| compound | case | theory | remark | activation barrier from the start of the path [eV] | effective activation barrier E_eff (maximum height of any state above any preceding state, desorption included) [eV] |
|---|---|---|---|---|---|
| α-cristobalite SiO2(101) surface with 4.9 single silanol groups/nm² | reaction O-SiH2(NHtBu)* + OH → O-SiH(NHtBu)* + H2O (hydrogen abstraction by a radical; following O-H* + SiH2(NHtBu)2 → O-SiH2(NHtBu)* + tBuNH2; the grafted Si is bonded to one O of the surface), periodic cell with a 1.63 nm² cross section | r²SCAN+rVV10 | not checked against measurements; no saddle was found | 0.00 | 0.17 |